DD-RSH-CAM predicts that Sr at the Si position in β-Si3N4 (remark: this charge state isn't settled) has a nearest-neighbor Sr-N distance (charge state 0) of 2.33 angstrom and a Δr(Sr) from the lattice site, q = 0 of 2.31 angstrom.